First-principles data

compound  symmetry  system  method  remark  highest optical phonon frequency at Γ [cm-1]
HgBaRbAs  F4̄3m  -  r²SCAN  without LO-TO splitting  103
BaSrScSbO6  Cm  -  r²SCAN  without LO-TO splitting  775
CuNi  Pm3̄m  keeping the PdCu lattice  EAM (force field)  without LO-TO splitting  192
TiGe2  P6222  -  PBEsol  without LO-TO splitting  280
SnInPdBa  R3m  -  PBEsol  without LO-TO splitting  160
CaLa2Cd3  P4/mmm  on the lattice of CaLa2Zn3  SevenNet-0 (machine-learned potential)  without LO-TO splitting  160
GeSi2N4  Fd-3m  -  PBEsol  without LO-TO splitting  927
SnAlCuSe₄  I4̄  biaxially strained by +2% in the (001) plane  LDA  without LO-TO splitting  345
AgBPbO₄  I4̄  -  MACE-MPA-0 (machine-learned potential)  without LO-TO splitting  770
InAl4N5  Imm2  -  r²SCAN  without LO-TO splitting  789
GaPd₂AgSr  I4̄m2  -  PBEsol  without LO-TO splitting  188
NiSr₂BaSi₂O₈  P3̄m1  -  PBEsol  without LO-TO splitting  992
Ti₃S₂Se₄  P3m1  biaxially strained by +0.5% in the (0001) plane  r²SCAN+D3(BJ)  without LO-TO splitting  361
TiPd7  I4/mmm  +1.2% biaxial strain in the (100) plane  PET-OMAD-S (machine-learned potential)  without LO-TO splitting  229
ZnMnGe  P4/nmm  -  HSE06  not the ground state; without LO-TO splitting  231
Cu₄ZrMg  F4̄3m  -  PBEsol  without LO-TO splitting  314
CoRhMo₂  Pmmm  ε_[001] = +3.6%, uniaxial  r²SCAN  without LO-TO splitting  218
AlGeO₃  P3̄1m  -  PBEsol  without LO-TO splitting  791
MoSi2-type Zr2Pd  I4/mmm  +4.5% shear strain between [110] and [001]  r²SCAN  without LO-TO splitting  231
AlTiRu  I4mm  -  SevenNet-l3i5 (machine-learned potential)  without LO-TO splitting  323
ordered Ca₀.₂₅Sr₀.₇₅S  P4/mmm  +3% (100) biaxial strain, out-of-plane dimension fixed  r²SCAN+D3(BJ)-ATM  without LO-TO splitting  264
Lu3C  Immm  -  PET-OMat-S (machine-learned potential)  without LO-TO splitting  377
ordered Sb₂Se₂Te₀.₅S₀.₅  P2/m  -1.5% (001) biaxial strain, out-of-plane dimension fixed  rVV10  doubtful: differences from other cells or methods may come from unequal k-meshes, smearings or other settings; without LO-TO splitting  197
AlCuPdRh  F4̄3m  biaxially strained by +2% in the (111) plane  r²SCAN  without LO-TO splitting  302